Calculated properties

tetragonal Pt5PbSi (platinum lead silicide) (P4/mmm), (001)-oriented surface
functional: RPBE
remark: on the Pt side of (001), next to Pt
RPBE energy of the O2 dissociation transition state relative to the gas-phase molecule and clean surface: -0.05 eV
RPBE energy of O2 fragments coadsorbed on neighboring sites: -0.68 eV